DFT results

slab model of the cubic ZrO2 (111) surface (Fm-3m, free-standing, 5 cation layers), at -1.5% biaxial strain, bare, held to its symmetry | one-shot HSE06 on r2SCAN+rVV10 orbitals and geometries (remark: not checked against measurements; keeps its phase only while its symmetry is held; the k-mesh can miss a band edge) | electron affinity from the bulk CBM, averaged over both surfaces 2.92 eV
a free-standing (011) film of 8 cation layers cut from non-polar orthorhombic (Pbcn) Hf0.5Zr0.5O2, indexed on a 4.9 × 5.7 × 5.2 Å cell, Hf and Zr in alternate planes, bare | HSE06 on r2SCAN+rVV10 geometries (remark: not checked against measurements; the k-mesh can miss a band edge) | E_vac − E_CBM(bulk) at the surface with the higher vacuum level 2.46 eV | bulk-referenced electron affinity (lower-vacuum-level side) 2.18 eV
unsupported (100) nanosheet comprising 6 cationic layers of antipolar Pbca-HfO2, indexing cell 10.0 × 5.2 × 5.0 Å, biaxial strain: +1.5%, adsorbates: none | one-shot HSE06 on r2SCAN+rVV10 orbitals and geometries (remark: not checked against measurements; it may have no barrier to the lower form; only metastable; the k-mesh can miss a band edge) | electron affinity from the bulk CBM, averaged over both surfaces 2.67 eV
a free-standing (110) film of 4 cation layers cut from rutile (P42/mnm) TiO2, 2×1 cell, with 4 HF taken up on each face per 38 Å² cell | one-shot HSE06 on r2SCAN+rVV10 orbitals and geometries (remark: not checked against measurements; some molecules are loosely bound and turn easily; sensitive to the arrangement of H; one-shot gaps come out too wide in this compound; the k-mesh can miss a band edge) | mean of the top- and bottom-surface EAs 5.13 eV | calculated energy band gap (counting any surface states) 3.95 eV
freestanding (100)-oriented film of GeO2 in the α-PbO2 structure (Pbcn, 5 cation layers thick), indexed with a = 4.3 Å, b = 5.3 Å, c = 4.8 Å, no adsorbates | one-shot HSE06 on r2SCAN+rVV10 orbitals and geometries (remark: not checked against measurements; the k-mesh can miss a band edge) | electron affinity from the bulk CBM, averaged over both surfaces 6.19 eV
a free-standing (100) film of 6 cation layers cut from rutile (P42/mnm) SnO2, 2×1 cell, with 1 × (O replaced by 2 F) on each face per 30 Å² cell | one-shot HSE06 on r2SCAN+rVV10 orbitals and geometries (remark: not checked against measurements; a one-shot gap may be too wide; the k-mesh can miss a band edge) | mean of the top- and bottom-surface EAs 6.82 eV | calculated energy band gap (counting any surface states) 3.09 eV
freestanding (100)-oriented film of rocksalt MgO (Fm-3m, 8 cation layers thick), 2 by 2 cell, each surface having taken up 1 H2O for every 35 Å² | one-shot HSE06 on r2SCAN+rVV10 orbitals and geometries (remark: not checked against measurements; sensitive to the arrangement of H; the k-mesh can miss a band edge) | electron affinity from the bulk CBM, averaged over both surfaces -0.27 eV
free-standing α-Al2O3(0001) slab (corundum, R-3c) with 8 cation layers, Miller indices referred to a 4.8 × 4.8 × 13.0 Å cell, 3 H2O adsorbed per 20 Å² surface cell on each side | one-shot HSE06 on r2SCAN+rVV10 orbitals and geometries (remark: not checked against measurements; sensitive to the arrangement of H; the k-mesh can miss a band edge) | electron affinity from the bulk CBM, averaged over both surfaces -1.62 eV